amorphous InGaZnO_x (In/Ga/Zn molar ratio 3/1/2), O atom (bonded to 3 In and 1 Ga; 3.23 Å from the defect) at an O vacancy (charge 0; the missing O was bonded to 1 In and 2 Zn; nearest metals Zn at 1.7 Å, Zn at 1.8 Å, In at 1.8 Å, In at 3.2 Å and Ga at 3.5 Å) | r²SCAN (remark: such values missed their lab check; a learned potential made the glass) | ¹⁷O quadrupolar coupling constant C_Q 2.97 MHz | electric field gradient asymmetry parameter 0.61
amorphous oxide of In and Zn in the atomic ratio 2:1, O atom (bonded to 3 In and 1 Zn; 3.91 Å from the defect) at interstitial H (charge +1; as a hydroxyl; nearest metals Zn at 2.4 Å, Zn at 2.5 Å, In at 2.6 Å, Zn at 2.6 Å and Zn at 3.0 Å) | HSE06 on r2SCAN geometries (remark: such values missed their lab check; a learned potential made the glass) | ¹⁷O quadrupolar coupling constant C_Q -2.53 MHz
amorphous oxide of In and Ga in the atomic ratio 1:1, O atom (bonded to 3 Ga at 1.85 to 1.95 Å), quenched sample no. 7, free of defects | LAK on r2SCAN geometries (remark: such values missed their lab check; a learned potential made the glass) | ¹⁷O quadrupolar coupling constant C_Q 6.82 MHz
amorphous oxide of Ga and Zn in the atomic ratio 5:1, O atom (bonded to 2 Ga and 1 Zn; 3.01 Å from the defect) at an O vacancy holding one H (charge +1; as H on metal; the missing O was bonded to 3 Ga; nearest metals Ga at 1.7 Å, Ga at 2.3 Å, Ga at 2.5 Å, Ga at 2.9 Å and Ga at 3.3 Å) | HSE06 on r2SCAN geometries (remark: such values missed their lab check; a learned potential made the glass) | ¹⁷O quadrupolar coupling constant C_Q 5.61 MHz
amorphous oxide of Ga and Zn in the atomic ratio 2:1, O atom (bonded to 3 Ga; 3.74 Å from the defect) at interstitial H (charge -1; as a hydroxyl; nearest metals Zn at 2.3 Å, Ga at 2.4 Å, Zn at 2.9 Å, Ga at 2.9 Å and Ga at 3.1 Å) | r²SCAN (remark: such values missed their lab check; a learned potential made the glass; metals trap two of the electrons; includes a lasting rearrangement of the glass) | ¹⁷O quadrupolar coupling constant C_Q 5.33 MHz | electric field gradient asymmetry parameter 0.56
amorphous In-Ga-Zn oxide (In:Ga:Zn = 3:2:1), O atom (bonded to 2 In and 1 Ga; 2.63 Å from the defect) at an O vacancy with one H 6.8 Å away (charge +1; as H on metal; the missing O was bonded to 2 In, 1 Ga and 1 Zn; the metals nearest to the vacant site are Zn at 1.9 Å, In at 1.9 Å, Ga at 2.3 Å, In at 2.5 Å and In at 3.4 Å) | HSE06 on r2SCAN geometries (remark: such values missed their lab check; a learned potential made the glass; includes a lasting rearrangement of the glass) | ¹⁷O quadrupolar coupling constant C_Q 5.50 MHz
amorphous In-Ga-Zn oxide (In:Ga:Zn = 2:1:3), O atom (bonded to 1 In, 1 Ga and 2 Zn; 3.11 Å from the defect) at interstitial H (charge -1; as H on metal; nearest metals Ga at 1.6 Å, In at 1.9 Å, Zn at 2.7 Å, Zn at 3.0 Å and Ga at 3.2 Å) | HSE06 on r2SCAN geometries (remark: such values missed their lab check; a learned potential made the glass; usually not the lowest form at this charge) | ¹⁷O quadrupolar coupling constant C_Q 2.68 MHz
amorphous In-Ga oxide (In:Ga = 1:5), O atom (bonded to 3 Ga at 1.88 to 1.91 Å), defect-free, quenched sample 8 | LAK on r2SCAN geometries (remark: such values missed their lab check; a learned potential made the glass) | ¹⁷O quadrupolar coupling constant C_Q 5.33 MHz
amorphous In-Zn oxide (In:Zn = 1:5), O atom (bonded to 4 Zn; 3.02 Å from the defect) at an O vacancy holding one H (charge -1; as H on metal; the missing O was bonded to 4 Zn; nearest metals Zn at 1.9 Å, Zn at 1.9 Å, Zn at 2.0 Å, Zn at 2.5 Å and In at 3.0 Å) | LAK on r2SCAN geometries (remark: such values missed their lab check; a learned potential made the glass; it may ionize in a larger cell; metals trap two of the electrons, and in HSE06 such forms are almost never as stable as charge +1) | ¹⁷O quadrupolar coupling constant C_Q -1.09 MHz
amorphous In-Ga oxide (In:Ga = 1:2), O atom (bonded to 1 In and 2 Ga; 2.74 Å from the defect) at an O vacancy holding one H (charge -1; as H on metal; the missing O was bonded to 3 Ga; nearest metals Ga at 1.9 Å, Ga at 2.2 Å, Ga at 2.5 Å, Ga at 2.5 Å and Ga at 2.9 Å) | r²SCAN (remark: such values missed their lab check; a learned potential made the glass; metals trap two of the electrons, and in HSE06 such forms are almost never as stable as charge +1; includes a lasting rearrangement of the glass) | ¹⁷O quadrupolar coupling constant C_Q 5.25 MHz | electric field gradient asymmetry parameter 0.66
amorphous InGaZnO_x (In/Ga/Zn molar ratio 2/3/1), O atom (bonded to 2 Ga and 1 Zn; 2.74 Å from the defect) at an O vacancy with one H 3.0 Å away (charge -1; as H on metal; the missing O was bonded to 2 Ga and 1 Zn; the metals nearest to the vacant site are Zn at 1.8 Å, In at 2.0 Å, In at 2.5 Å, Ga at 3.3 Å and Ga at 3.5 Å) | r²SCAN (remark: such values missed their lab check; a learned potential made the glass; metals trap two of the electrons, and in HSE06 such forms are almost never as stable as charge +1; includes a lasting rearrangement of the glass) | ¹⁷O quadrupolar coupling constant C_Q 4.71 MHz | electric field gradient asymmetry parameter 0.70
amorphous InGaZnO_x (In/Ga/Zn molar ratio 1/1/2), O atom (bonded to 1 In and 3 Zn; 3.50 Å from the defect) at an O vacancy holding two H (charge 0; as two H on metals; the missing O was bonded to 2 In and 2 Zn; nearest metals Zn at 1.8 Å, In at 2.2 Å, In at 2.4 Å, Zn at 2.6 Å and Ga at 3.3 Å) | LAK on r2SCAN geometries (remark: such values missed their lab check; a learned potential made the glass) | ¹⁷O quadrupolar coupling constant C_Q 3.13 MHz